transition-state theory on r2SCAN+rVV10 gives the reaction O-[C4H12NSi]* + WF6 → O-WF5* + [C4H12NSi]F at a full inhibitor layer of bis(dimethylamino)dimethylsilane (bound by SiMe2(NMe2)2 + H* → SiC4H12N* + C2H7N; 1.8 per nm²), less one molecule per cell, on amorphous Al2O3 with 7.2 OH/nm² (1.11 nm² cell, gas at 10 Pa) (remark: not checked against measurements; an unconfirmed saddle; one patch of a glass that a learned potential made; other bonds change too; the slab has a lower form; with estimated vibrations) a lg(r_net / s⁻¹) per site, competing pathways excluded, T = 250 °C of 1.2, a lg(r_net / s⁻¹) per site, competing pathways excluded, T = 400 °C of 0.6 and a lg(r_net / s⁻¹) per site, competing pathways excluded, T = 550 °C of 0.3.